Ag<sub>4</sub>PdNiSn<sub>2</sub> (No. 6), (001) plane strained biaxially by +3% by LAK => DOS within ~0.2 eV of E<sub>F</sub> 0.444 states/eV per atom, energy difference ΔE with respect to the unstrained lattice 5.758 meV atom⁻¹, average in-plane stress (tensile positive) 1.961 GPa
Ga3PAs2 (Imm2) by PET-OMat-S (machine-learned potential) => B<sub>0</sub> 64 GPa